Na3Ce2NpN6 (C2/m) was studied in DFT (r2SCAN), where its electron density of states mass equals 20 m_e, its effective density of conduction states at 300 K equals 2.3e+21 per cm³, its distance to the next conduction band equals 0.33 eV, its hole mass equals 2.0 m_e, its hole density of states mass equals 5.5 m_e and its effective density of valence states at 300 K equals 3.3e+20 per cm³.
Within r2SCAN+U, monoclinic Cr$_2$PaNpO$_8$ (#5) is found to have an electron density of states mass of 13 m_e, an effective density of conduction states at 300 K of 1.2e+21 per cm³, a distance to the next conduction band of its spin of 0.09 eV, a distance to the conduction bottom of the other spin of 0.57 eV, a hole mass of 2.9 m_e and a hole density of states mass of 1.7 m_e.
Within r2SCAN+rVV10, cubic Fr$_2$LiAcBr$_6$ (#225) is found to have an electron density of states mass of 0.32 m_e, an effective density of conduction states at 300 K of 4.5e+18 per cm³, a distance to the next conduction band of 0.25 eV, a hole mass of 1.9 m_e, a hole density of states mass of 7.6 m_e and an effective density of valence states at 300 K of 5.3e+20 per cm³.
Within r2SCAN+rVV10, triclinic C$_{10}$H$_4$N$_2$S$_6$ (#2) is found to have an electron density of states mass of 11 m_e, an effective density of conduction states at 300 K of 8.8e+20 per cm³, a distance to the next conduction band of 0.17 eV, a hole mass of 3.5 m_e, a hole density of states mass of 4.2 m_e and an effective density of valence states at 300 K of 2.2e+20 per cm³.
orthorhombic GaPSe$_4$ (#16) was studied in r2SCAN+rVV10, where its electron density of states mass equals 1.6 m_e, its effective density of conduction states at 300 K equals 5.2e+19 per cm³, its distance to the next conduction band equals 0.08 eV, its hole mass equals 1.4 m_e, its hole density of states mass equals 1.4 m_e and its effective density of valence states at 300 K equals 4.1e+19 per cm³.
Within DFT (r2SCAN), monoclinic AgPdP$_2$O$_7$ (#5) is found to have an electron density of states mass of 8.5 m_e, an effective density of conduction states at 300 K of 6.3e+20 per cm³, a distance to the next conduction band of its spin of 1.00 eV, a hole mass of 2.2 m_e, a hole density of states mass of 5.3 m_e and an effective density of valence states at 300 K of 3e+20 per cm³.
Tl2CuVCl6 (P-3m1) was studied in r2SCAN+U+rVV10, where its electron density of states mass equals 1.1 m_e, its effective density of conduction states at 300 K equals 3e+19 per cm³, its distance to the next conduction band of its spin equals 1.80 eV, its distance to the conduction bottom of the other spin equals 1.36 eV, its hole mass equals 12 m_e and its hole density of states mass equals 12 m_e.
Within r2SCAN+U+rVV10, Na3Tl3CoBr8 (R-3m) is found to have an electron density of states mass of 13 m_e, an effective density of conduction states at 300 K of 1.1e+21 per cm³, a distance to the next conduction band of its spin of 0.34 eV, a hole mass of 0.78 m_e, a hole density of states mass of 1.1 m_e and an effective density of valence states at 300 K of 3e+19 per cm³.
Within r2SCAN+rVV10, RbAgBr6 (P-1) is found to have an electron density of states mass of 3.1 m_e, an effective density of conduction states at 300 K of 1.4e+20 per cm³, a distance to the next conduction band of 1.17 eV, a hole mass of 1.2 m_e, a hole density of states mass of 2.6 m_e and an effective density of valence states at 300 K of 1e+20 per cm³.
Within DFT (r2SCAN), monoclinic Na$_2$NpHfN$_4$ (#10) is found to have an electron density of states mass of 9.4 m_e, an effective density of conduction states at 300 K of 7.2e+20 per cm³, a distance to the next conduction band of its spin of 0.00 eV, a hole mass of 2.4 m_e, a hole density of states mass of 3.5 m_e and an effective density of valence states at 300 K of 1.7e+20 per cm³.
trigonal InVF$_6$ (#163) was studied in r2SCAN+U, where its electron density of states mass equals 22 m_e, its effective density of conduction states at 300 K equals 2.5e+21 per cm³, its distance to the next conduction band of its spin equals 0.00 eV, its distance to the conduction bottom of the other spin equals 1.22 eV, its hole mass equals 31 m_e and its hole density of states mass equals 24 m_e.
Within DFT (r2SCAN), PuMg2H7 (P41212) is found to have an electron density of states mass of 6.5 m_e, an effective density of conduction states at 300 K of 4.1e+20 per cm³, a distance to the next conduction band of its spin of 0.00 eV, a distance to the conduction bottom of the other spin of 1.06 eV, a hole mass of 21 m_e and a hole density of states mass of 8.4 m_e.
BaMn2O4(O2)2 (Fddd) was studied in DFT (r2SCAN), where its electron density of states mass equals 5.3 m_e, its effective density of conduction states at 300 K equals 3e+20 per cm³, its distance to the next conduction band of its spin equals 0.00 eV, its hole mass equals 3.5 m_e, its hole density of states mass equals 5.3 m_e and its effective density of valence states at 300 K equals 3e+20 per cm³.
(NH₄)₂RuCl₆ (#225) was studied in r2SCAN+rVV10, where its electron density of states mass equals 2.8 m_e, its effective density of conduction states at 300 K equals 1.2e+20 per cm³, its distance to the next conduction band of its spin equals 0.00 eV, its distance to the conduction bottom of the other spin equals 1.17 eV, its hole mass equals 4.4 m_e and its hole density of states mass equals 7.7 m_e.
Cu4ZrSe4 (I-42m) was studied in DFT (r2SCAN), where its electron density of states mass equals 0.84 m_e, its effective density of conduction states at 300 K equals 1.9e+19 per cm³, its distance to the next conduction band equals 0.35 eV, its hole mass equals 1.5 m_e, its hole density of states mass equals 3.1 m_e and its effective density of valence states at 300 K equals 1.4e+20 per cm³.
Within r2SCAN+rVV10, monoclinic Tl$_4$YCl$_7$ (#12) is found to have an electron density of states mass of 0.91 m_e, an effective density of conduction states at 300 K of 2.2e+19 per cm³, a distance to the next conduction band of 0.18 eV, a hole mass of 1.6 m_e, a hole density of states mass of 2.6 m_e and an effective density of valence states at 300 K of 1.1e+20 per cm³.